First-principles data

| compound | symmetry | case | functional | remark | result |
|---|---|---|---|---|---|
| amorphous Si2N2O with 1.7 NH2, 3.4 OH and 3.4 NH per nm² | - | etch step (*O)SiF3 + HCl(g) → *OH + SiClF3(g) (HCl breaking the last Si-O back bond; once the site has reacted with 2 HF; the site also has a dative bond to *NH2), at the Si that starts bonded to F at 1.64, F at 1.64, F at 1.67, N at 1.75 and O at 1.77 Å, whose 1.77 Å bond breaks, 1.18 nm² cell | HSE06-D3(BJ)//r2SCAN+rVV10 | r2SCAN+rVV10 missed its lab check on barriers; a higher saddle may lie on the way; its edge-sharing tetrahedra may be unusually reactive; one patch of a glass that a learned potential made; one site of one small amorphous model; the by-product is still bonded; the reference surface relaxed to a lower form; the surface is metastable, as it has a lower form | reverse barrier height measured from the adsorbed product state 1.93 eV |
| amorphous mixed oxide of indium, gallium and zinc in the atomic proportions 1:3:6 | - | Zn atom (bonded to 4 O; 2.50 Å from the defect) at interstitial H (charge +1; as a hydroxyl; nearest metals Zn at 2.3 Å, Zn at 2.4 Å, Zn at 2.5 Å, Zn at 2.6 Å and In at 2.8 Å) | LAK on r2SCAN geometries | such values missed their lab check; a learned potential made the glass; includes a lasting rearrangement of the glass | ⁶⁷Zn quadrupolar coupling constant C_Q -21.6 MHz |
| trigonal ZrS<sub>2</sub>(10-10) slab | P-3m1, no. 164 | 1T, stepped surface, 15.9-Å slab, lateral cell 3.68 × 11.71 Å, S site 2.24 Å under the outermost atom | r2SCAN+rVV10 | - | q<sub>Bader</sub> -1.07 e; nearest S–Zr separation 2.593 Å |
| slab model of the antipolar orthorhombic Pbca Hf<sub>0.5</sub>Zr<sub>0.5</sub>O<sub>2</sub> (001) surface (free-standing, 6 cation layers) | - | indexed on a 10.0 × 5.2 × 5.1 Å cell, Hf and Zr in alternate planes, bare, doped with 1 Si for Hf per 53 Å² cell, dopants in the second cation layer | r2SCAN on r2SCAN+rVV10 geometries | the same calculation in r2SCAN+rVV10 missed its lab check | segregation energy relative to the film center (negative = favorable) -1.447 eV per Si |
| β-Si<sub>3</sub>N<sub>4</sub> | - | O<sub>i</sub>–Hf<sub>Si</sub> center, charge -1, spin 1/2, about C1 symmetry, nucleus: Si with 4 N at 1.76 to 1.85 Å and 1 O at 1.79 Å, 1.79 Å from the atom with the most spin | PBEsol on HSE06 geometries | this charge is never the stable one | Voronoi atomic spin population ρ -0.006 electrons |
| diamond (C) | - | v<sub>C</sub>–O<sub>C</sub> center, spin-polarized, total moment 2 μB at charge state 0 and 3 μB at charge state -1 | DD-r2SCAN | the spin is unsure; such values missed their lab check | vertical emission energy for radiative capture of an electron by the defect in charge state 0 1.17 eV; Franck-Condon photoionization energy for electron release from charge -1 3.62 eV; vertical optical emission energy, defect to valence band, charge -1 before capture 1.97 eV; Franck-Condon photoionization energy for hole release from charge 0 4.41 eV |
| orthorhombic Ag<sub>3</sub>Sn | Pmmn, no. 59 | Strukturbericht D0_a, b < c < a setting, stretched along [001] under uniaxial stress | r2SCAN meta-GGA | - | minimum eigenvalue of the acoustic tensor at 12.5% tensile strain 3.5 GPa; minimum eigenvalue of the acoustic tensor at 15% tensile strain 1.4 GPa |
| amorphous oxide of In and Zn in the atomic ratio 1:5 | - | O atom (bonded to 4 Zn; 2.59 Å from the defect) at an O vacancy holding one H (charge -1; as H on metal; the missing O was bonded to 4 Zn; nearest metals Zn at 1.7 Å, Zn at 1.8 Å, Zn at 1.9 Å, Zn at 2.1 Å and Zn at 3.2 Å) | HSE06 on r2SCAN geometries | such values missed their lab check; a learned potential made the glass; it may ionize in a larger cell; metals trap two of the electrons, and in HSE06 such forms are almost never as stable as charge +1; the sign means little, as η is near 1 | nuclear quadrupole coupling constant C_Q of ¹⁷O -2.34 MHz |
| gaseous YCl3(NMe3) | - | name: trichloro(trimethylamine)yttrium | G0W0@ωB97X-D3(BJ)//ωB97X-D3(BJ) | not checked against measurements | electron binding energy of occupied level 7, numbered downward from the highest with degenerate levels taken together 14.7 eV; electron binding energy of occupied level 8, numbered downward from the highest with degenerate levels taken together 15.5 eV; electron binding energy of occupied level 9, numbered downward from the highest with degenerate levels taken together 17.4 eV; electron binding energy of occupied level 10, numbered downward from the highest with degenerate levels taken together 17.8 eV; electron binding energy of occupied level 11, numbered downward from the highest with degenerate levels taken together 21.3 eV; electron binding energy of occupied level 12, numbered downward from the highest with degenerate levels taken together 23.5 eV |
| the reaction (CH3)3CNH2* → CH3C(CH2)(CH3)NH2* + H* on Ru(0001) precovered with 4.9 C2H5 per nm² | - | 1.02 nm² cell | rev-vdW-DF2 | this method missed its lab check on clean surfaces' barriers; the layer rearranges into a higher form than its reference, and a lower one may exist; the layer has a lower arrangement that the search missed; the search may have missed a lower arrangement of the layer | transition-state energy relative to the adsorbed reactant 0.72 eV |
| the aqueous cleavage of the Si-N bond of Si(NH2)(OH)2-NH2 (a cluster model of silicon nitride) by HF with HCl | - | 3 further explicit waters, etchant at 1 mol/L, its parts already together, associative path | ωB97M-V/SMD//B3LYP-D4 | this method missed its lab check; ωB97M-V's Si-N barriers are far below those from measured etch rates | overall free-energy barrier ΔG‡ (25 °C, largest climb from the reactants or any earlier minimum) 40.9 kJ/mol; log10(k<sub>Eyring</sub>/s⁻¹) per bond at 25 °C with 1 mol/L pre-associated etchant 5.6 |
| In–N bond cleavage in InF<sub>2</sub>(H<sub>2</sub>O)-NHIn(OH)<sub>2</sub>(H<sub>2</sub>O) (a cluster model of InN) by HCl in aqueous solution | - | pathway with the new ligand coordinating to the metal first, 3 additional explicit waters, preformed etchant complex at 1 mol/L | ωB97M-V/SMD//B3LYP-D4 | this method missed its lab check; the metal has fewer neighbors than in many solids, so may react far more easily than its film; the metal may hold too few waters; ωB97M-V's barriers on metals are below measured ones; forms with a further bridge, which can be much lower, were left out | overall free-energy barrier ΔG‡ (25 °C, largest climb from the reactants or any earlier minimum) 75.6 kJ/mol; log10(k<sub>Eyring</sub>/s⁻¹) per bond at 25 °C with 1 mol/L pre-associated etchant -0.5 |
| a (100) superlattice of anatase TiO2 and GeO2 | - | 2 and 2 cation planes in turn, stress-free, space group Pmna | DFT-LDA | not checked against measurements | calculated band gap 2.81 eV |
| cubic Zn<sub>4</sub>SeS<sub>3</sub> | P-43m, no. 215 | Cl<sub>i</sub>, atomically ordered alloy | HSE06 hybrid DFT | a lower state may be missing; a further charge may be stable; this method missed its lab check | lowest value of q among the stable charge states -1 e |
| conversion of cyclo[C(CH<sub>3</sub>)(SiH)CHCHCHCH]* to cyclo[C(CH<sub>3</sub>)(Si)CHCHCHCH]* plus H* on the (210)-oriented, Si-terminated HfSi slab (axes b < c < a) | - | - | r2SCAN+rVV10//rev-vdW-DF2 | the same calculation in rev-vdW-DF2 missed its lab check | transition-state energy relative to the adsorbed reactant 0.66 eV |
| wurtzite-phase AlN in which 12.5% of the cations are replaced by magnesium and 12.5% by hafnium, with the substituents filling entire cation columns along the polar axis | - | no applied stress, Al<sub>36</sub>Mg<sub>6</sub>Hf<sub>6</sub>N<sub>48</sub> supercell, polarization reversed uniformly by way of the layered hexagonal phase | r2SCAN meta-GGA | not checked against measurements | ferroelectric switching barrier 153.7 meV per formula unit; ΔE between final and initial polarization states, E<sub>final</sub> − E<sub>initial</sub>, with dopants kept on their original sites 4.5 meV per formula unit; spontaneous polarization P<sub>s</sub> (half the switched charge along c) 115.6 μC/cm² |
| MgO | Fm-3m | N on O's site next to interstitial H, charge +1, spin 1/2, about Cs symmetry, nucleus: O with 6 Mg at 2.10 to 2.16 Å and 1 H at 2.15 Å, 2.91 Å from the atom with the most spin, mean of 2 alike | PBEsol on HSE06 geometries | - | isotropic ¹⁷O hyperfine constant A<sub>iso</sub> -1.64 MHz; uniaxial hyperfine constant b of the oxygen-17 nucleus (A∥ = a + 2b) -5.48 MHz; ¹⁷O quadrupole coupling constant 0.80 MHz; Voronoi atomic spin population ρ 0.034 electrons |
| α-Ga<sub>2</sub>O<sub>3</sub> | R-3c, no. 167 | Co<sub>Ga</sub> | r2SCAN meta-GGA | - | minimum Co–O interatomic distance in charge state +2 1.82 Å; displacement of Co from the lattice site in charge state +2 0.14 Å; minimum Co–O interatomic distance in charge state +1 1.87 Å; displacement of Co from the lattice site in charge state +1 0.16 Å; minimum Co–O interatomic distance in charge state 0 1.94 Å; displacement of Co from the lattice site in charge state 0 0.14 Å |
| rearranged form of amorphous Al2O3 with F | - | recoil ejection of AlF from the surface, kick along the outward normal to the group AlF as a whole with ligands that it shared with its neighbours, which has 4 Al-O, 1 Al-F and 1 F-Al bonds to the surface and whose Al lies 2.99 Å below the highest atom, 1.11 nm² cell at 0 K, one trajectory after a recoil of 21.05 eV | r2SCAN molecular dynamics | a learned potential made the glass | potential energy gained by the system at time 55.93 fs 13.12 eV; potential energy gained by the system at time 77.75 fs 11.96 eV; potential energy gained by the system at time 95.45 fs 13.09 eV; potential energy gained by the system at time 113.92 fs 13.11 eV |
| amorphous oxide of In and Ga in the atomic ratio 1:5 | - | In atom (neighbours O at 2.11, 2.14, 2.14, 2.16, 2.17 and 2.35 Å; nearest metal Ga at 3.10 Å), quenched structure 4, no defects | HSE06 ΔSCF on r2SCAN geometries | not checked against measurements; a learned potential made the glass | In 3d chemical shift in binding energy, referenced to the average of all In sites in the defect-free film -0.52 eV |
| rutile SnO<sub>2</sub> | - | Ru<sub>Sn</sub>, charge 0, spin 1, about D2h symmetry, nucleus: Sn with 6 O at 2.06 to 2.07 Å, 3.7 Å from the atom with the most spin, mean of 4 alike | DD-PBE0 on HSE06 geometries | - | Voronoi atomic spin population ρ 0.000 electrons |
| amorphous mixed oxide of indium, gallium and zinc in the atomic proportions 1:1:2 | - | O atom (neighbours Zn at 2.03 Å (which has 4 O), In at 2.11 Å (6 O), Ga at 2.15 Å (5 O), In at 2.31 Å (4 O), Zn at 2.45 Å (5 O); 3.26 Å from the defect) at an O vacancy holding one H (charge -1; as H on metal; the missing O was bonded to 1 In, 1 Ga and 2 Zn; nearest metals In at 2.0 Å, Zn at 2.0 Å, Zn at 2.1 Å, Ga at 2.2 Å and Zn at 3.4 Å) | HSE06 ΔSCF on r2SCAN geometries | not checked against measurements; a learned potential made the glass; metals trap two of the electrons, and in HSE06 such forms are almost never as stable as charge +1; without the cell's charged background, about 0.2 eV higher per unit of positive charge | O 1s chemical shift in binding energy, referenced to the average of all O sites in the defect-free film -0.92 eV |
| gas-phase abstraction Ru(cymene)(chd) + CH3 → Ru(cyclo[CH2CHCHCHCHCH])(cymene) + CH4 | - | chd: 1,3-cyclohexadiene, cymene: p-cymene | ωB97M-V//ωB97X-D3(BJ) | this method missed its lab check on transition metals' reaction enthalpies | enthalpy of reaction at 298 K -83.6 kJ/mol; Gibbs free energy of reaction at 100 °C and 1 bar -86.0 kJ/mol; Gibbs free energy of reaction at 200 °C and 1 bar -86.3 kJ/mol; Gibbs free energy of reaction at 300 °C and 1 bar -86.4 kJ/mol; Gibbs free energy of reaction at 400 °C and 1 bar -86.5 kJ/mol |
| bare InAs(110) surface | - | reaction H2S(g) → SH* + H* (dissociative adsorption; SH goes to the In atom and H to the As atom) at two bonded surface atoms (bare In and bare As), periodic surface cell, 1.57 nm² | transition-state theory on RPBE//r2SCAN+rVV10 | r2SCAN+rVV10 missed its lab check on barriers | log₁₀ of the rate of crossing the barrier from the gas, per free site, in s⁻¹, at p = 1 Torr and T = 400 °C -2.7; log₁₀ of the rate of crossing the barrier from the gas, per free site, in s⁻¹, at p = 1 Torr and T = 550 °C -1.7; log₁₀ of the rate of crossing the barrier from the gas, per free site, in s⁻¹, at p = 1 Torr and T = 700 °C -1.0; log k (base 10, s⁻¹) referenced to the adsorbed state, T = 400 °C 6.2 |